Simulation summary

Formula, System, Theory, Remark, Thermochemical threshold energy at 0 K [eV]
the gas-phase ion-pair formation e⁻ + AsHF2 → AsHF⁺ + F⁻ + e⁻, -, CCSD(T)//ωB97X-D3(BJ), not checked against measurements, 10.51
the gas-phase dissociative ionization e⁻ + TaH2F2 → TaH2F⁺ + F + 2 e⁻, -, ωB97M-V//ωB97X-D3(BJ), not checked against measurements, 14.56
gas-phase dissociative ionization e⁻ + SeMe(vinyl) → Se(vinyl)⁺ (rearranged) + CH3 + 2 e⁻, -, PBE0-D3(BJ)//ωB97X-D3(BJ), not checked against measurements; a ground state's spin is unsure, 11.06
SiCl₂I⁺ formation from gas-phase SiCl₃I (e⁻ + SiCl₃I → SiCl₂I⁺ + Cl + 2e⁻), -, ωB97M-V//ωB97X-D3(BJ), not checked against measurements, 12.14
the gas-phase ion-pair formation e⁻ + Si2H5Cl → SiH3SiHCl⁺ + H⁻ + e⁻, parent molecule: chlorodisilane, PBE0-D3(BJ)//ωB97X-D3(BJ), not checked against measurements, 10.45
gas-phase DEA reaction IrCl₄ + e⁻ → IrCl₃ + Cl⁻, -, B2GP-PLYP-D3(BJ)//ωB97X-D3(BJ), not checked against measurements, -1.25
"e + VCl → V+ + Cl- + e (ion-pair production, gas phase)", -, ωB97M-V//ωB97X-D3(BJ), not checked against measurements, 7.31
dissociative electron attachment to gas-phase Al(CF₃)₂ producing Al(CF₃)⁻ and CF₃, -, r2SCAN-D4//ωB97X-D3(BJ), not checked against measurements, 0.88
ZrHCl₂ + Cl⁺ + 2e⁻ channel in the electron ionization of gas-phase ZrHCl₃, -, ωB97M-V//ωB97X-D3(BJ), not checked against measurements, 18.05
gas-phase DEA reaction ScCl₂I + e⁻ → ScClI + Cl⁻, -, ωB97M-V//ωB97X-D3(BJ), "not checked against measurements; unsure, as CCSD(T) disagrees", 1.39
AlHBr + Br⁺ + 2e⁻ channel in the electron ionization of gas-phase AlHBr₂, -, CCSD(T)//ωB97X-D3(BJ), not checked against measurements, 15.99
SnCl(OH₂)⁺ formation from gas-phase SnCl₂(OH₂) (e⁻ + SnCl₂(OH₂) → SnCl(OH₂)⁺ + Cl + 2e⁻), -, r2SCAN-D4//ωB97X-D3(BJ), not checked against measurements, 10.57
the gas-phase dissociative ionization e⁻ + MoFCl3 → MoFCl2 + Cl⁺ + 2 e⁻, -, B2GP-PLYP-D3(BJ)//ωB97X-D3(BJ), not checked against measurements, 16.31
gas-phase dissociative ionization e⁻ + SiMe2F(NHSiMe3) → SiMeF(NHSiMe3) + CH3⁺ + 2 e⁻, -, PBE0-D3(BJ)//ωB97X-D3(BJ), not checked against measurements, 13.92
dissociative electron capture by gaseous BCl₃ to give BCl₂⁻ and atomic chlorine, -, B2GP-PLYP-D3(BJ)//ωB97X-D3(BJ), not checked against measurements, 3.78
"e + NbH → Nb+ + H- + e (ion-pair production, gas phase)", -, r2SCAN-D4//ωB97X-D3(BJ), not checked against measurements; an atom's spin-orbit lowering may be too small, 9.00
CF₃C(O)CF₂ + F⁺ + 2e⁻ channel in the electron ionization of gas-phase (CF₃)₂CO, parent molecule: hexafluoroacetone, ωB97M-V//ωB97X-D3(BJ), -, 22.14
NH₂⁻ + Ga(NH₂)₂ fragmentation channel in DEA to gaseous Ga(NH₂)₃, -, PBE0-D3(BJ)//ωB97X-D3(BJ), not checked against measurements, 3.14
gas-phase ion-pair formation e⁻ + ZnMe(OPh) → ZnMe⁺ + OPh⁻ + e⁻, -, ωB97M-V//ωB97X-D3(BJ), not checked against measurements, 8.22
dissociative electron attachment to gas-phase PtCl(CO) producing PtCl⁻ and CO, -, CCSD(T)//ωB97X-D3(BJ), not checked against measurements, 0.17
the gas-phase dissociative ionization e⁻ + ZnMe2(PH3) → ZnMe2 + PH3⁺ + 2 e⁻, -, ωB97M-V//ωB97X-D3(BJ), not checked against measurements, 9.89
gas-phase electron-impact dissociative ionization e + PtBr₂(CO) → PtBr₂⁺ + CO + 2e, -, B2GP-PLYP-D3(BJ)//ωB97X-D3(BJ), not checked against measurements; a ground state's spin is unsure, 11.75
gas-phase ion-pair formation e⁻ + Mo(NtBu)2Me2 → Mo(NtBu)2Me⁺ + CH3⁻ + e⁻, -, ωB97M-V//ωB97X-D3(BJ), not checked against measurements, 9.46
gas-phase dissociative ionization e⁻ + AlMe2(NHtBu) → AlMe(NHtBu) + CH3⁺ + 2 e⁻, -, B2GP-PLYP-D3(BJ)//ωB97X-D3(BJ), not checked against measurements, 13.24
gas-phase reaction e + Sb(NH₂)₃ → NH₂⁺ + Sb(NH₂)₂ + 2e, -, r2SCAN-D4//ωB97X-D3(BJ), not checked against measurements, 13.82
gas-phase dissociative electron attachment e⁻ + RhCp(NH3) → RhCp⁻ + NH3, -, r2SCAN-D4//ωB97X-D3(BJ), not checked against measurements, 0.39
gas-phase DEA reaction Mo(O)HCl + e⁻ → MoHCl + O⁻, -, ωB97M-V//ωB97X-D3(BJ), "not checked against measurements; unsure, as CCSD(T) disagrees", 5.05
gas-phase DEA reaction e⁻ + TaO → Ta + O⁻, -, r2SCAN-D4//ωB97X-D3(BJ), "not checked against measurements; includes a large, rough spin-orbit shift; an atom's spin-orbit lowering may be too small", 6.66
dissociative electron attachment to gas-phase MgF(NH₂) producing MgF⁻ and NH₂, -, ωB97M-V//ωB97X-D3(BJ), not checked against measurements, 2.18
the gas-phase dissociative electron attachment e⁻ + InBr2I → InBr2 + I⁻, -, ωB97M-V//ωB97X-D3(BJ), not checked against measurements, -0.40
the gas-phase dissociative electron attachment e⁻ + SBr → S + Br⁻, -, r2SCAN-D4//ωB97X-D3(BJ), not checked against measurements, -0.64
gas-phase dissociative electron attachment e⁻ + InCl2(NMe3) → InCl(NMe3)⁻ + Cl, -, PBE0-D3(BJ)//ωB97X-D3(BJ), not checked against measurements, 2.21